Simulation summary

Within DFT-PBEsol, a 2D form of ordered InSe0.75S0.25 (remark: doubtful) is found to have an E_vac − E_VBM of 6.13 eV.
A 2D form of Sn2BiNbO6 was studied in hybrid DFT (HSE06), where its E_vac − E_VBM equals 6.10 eV.
Within DFT (LDA), a sheet of W2SeTe3 (remark: doubtful) is found to have an E_vac − E_VBM of 5.18 eV.
A 2D form of SnSe2 was studied in HSE06@PBE, where its E_vac − E_VBM equals 6.51 eV.
Within hybrid DFT (HSE06), a 2D form of ordered GaTe0.5Se0.5 (remark: doubtful) is found to have an E_vac − E_VBM of 6.04 eV.
A sheet of GaTe (+1% biaxial strain in its plane) was studied in rSCAN, where its E_vac − E_VBM equals 5.56 eV.
Within HSE06@PBE, a sheet of PbSeO3 is found to have an E_vac − E_VBM of 7.08 eV.
Within PBE+SOC, a 2D form of ordered Cd0.5Zn0.5F2 is found to have an E_vac − E_VBM of 8.65 eV.
A 2D form of Ti2S2SeTe (with the lattice vectors of Zr2S2SeTe) was studied in DFT-PBEsol, where its E_vac − E_VBM equals 5.18 eV.
A 2D form of Ga6Te3SeS2 was studied in HSE06@PBE (remark: doubtful), where its E_vac − E_VBM equals 5.82 eV.
A 2D form of ordered W0.5Mo0.5S2 was studied in MS2, where its E_vac − E_VBM equals 6.00 eV.
Within HSE06@PBE, a 2D form of BiInSe3 (remark: doubtful) is found to have an E_vac − E_VBM of 6.55 eV.
A 2D form of AlBSb2 was studied in DFT-PBE, where its E_vac − E_VBM equals 4.82 eV.
A 2D form of HfSTe was studied in DFT (r2SCAN), where its E_vac − E_VBM equals 4.92 eV.
A 2D form of MgP2SnS6 (+1.6% equibiaxial in-plane strain) was studied in HSE06@PBE, where its E_vac − E_VBM equals 6.26 eV.
A 2D form of Ga3P2N was studied in DFT-PBEsol, where its E_vac − E_VBM equals 4.93 eV.